Simulation summary

formula & symmetry & case & functional & remark & calculated VBM–CBM gap [eV] \\
\hline
LaCoGe$_2$ & Cmcm & - & r2SCAN & - & 0.00 \\
IrAsTe & P213 & (001) surface, 12.3 Å film & r2SCAN & - & 0.47 \\
Cd$_2$TeSe & P-4m2 & - & HSE06@PBE & - & 1.16 \\
In2GaAs2Sb & P-3m1 & (10-10) surface, 10.2 Å film & vdW-DF2 & - & 0.00 \\
Cs$_2$IrClBr$_5$ (100) surface & I4mm & thickness t = 11.0 Å & HSE06 & - & 0.94 \\
GaBP2 & Cmmm & - & HSE06 & - & 1.06 \\
Nb$_3$IrPt$_2$ (101) surface & P4/mmm & thickness t = 5.5 Å & HSE06 & - & 0.00 \\
SrUO$_4$ (11-20) surface & R-3m & thickness t = 7.8 Å & HSE06 & - & 3.59 \\
Cs3TaO4 & I-42m & (100) surface, 6.1 Å film & HSE06 & - & 3.96 \\
Co3AgCu3 & R3m & (11-20) surface, 6.4 Å film & MS-PBEl & - & 0.00 \\
ScInAl (11-20) surface & P-6m2 & thickness t = 13.9 Å & r2SCAN & - & 0.00 \\
Ag$_2$Zn$_2$AlGaSe$_6$ & P1 & - & r2SCAN & - & 0.79 \\
AgInSeTe (010) surface & Cc & thickness t = 13.3 Å & sX-LDA & - & 1.36 \\
GdPd$_2$Si$_2$ & Fmmm & - & PBEsol & - & 0.00 \\
trirutile Cr$_2$WO$_6$ & - & - & BEEF-vdW & not the ground state & 0.16 \\
BaSrMgPd (11-20) surface & R3m & thickness t = 6.9 Å & HSE06 & - & 0.00 \\
SrLaBiZrO$_6$ & R3 & - & HSE06 & - & 4.58 \\
LaPtGa$_2$Al (100) surface & Imm2 & thickness t = 12.8 Å & rev-vdW-DF2 & - & 0.00 \\
BaCa2P2 & P-3m1 & - & B3LYP & - & 2.71 \\
Ba$_6$PdAg$_5$ (010) surface & Cmmm & thickness t = 16.7 Å & HISS & - & 0.00 \\
WNiP & P-62m & - & HSE06 & - & 0.00 \\
YNiAl$_2$ & Cmcm & - & HSE06 & - & 0.00 \\
Cu$_3$Al$_4$ & R3m & - & HSE06 & - & 0.00 \\
Mg2YIn3 & Cmmm & - & MS0 & - & 0.00 \\